Calculated properties

TiPtAl5 (space group P4/mmm) was studied in PET-OMAD-S (machine-learned potential), where its heat of formation equals -0.5 eV/atom. AgCuSc2S4 (space group No. 121) was studied in r2SCAN+D3(BJ), where its heat of formation equals -1.4 eV/atom. La2AsBi (space group No. 166) was studied in MS-PBEl, where its heat of formation equals -1.4 eV/atom. Nb2CN (space group No. 156) was studied in r2SCAN, where its heat of formation equals -0.5 eV/atom. Within LAK, Ca2Rh3Al (space group No. 166) (remark: doubtful: it includes the strain energy of another functional's geometry) is found to have a heat of formation of -0.6 eV/atom. Within HSE06, BaIrGe (space group No. 129) is found to have a heat of formation of -0.7 eV/atom. TiTa2Mn3 (space group No. 123) was studied in PET-OMat-S (machine-learned potential), where its heat of formation equals -0.3 eV/atom. Within N12, CuSbTe (space group No. 31) is found to have a heat of formation of 0.0 eV/atom.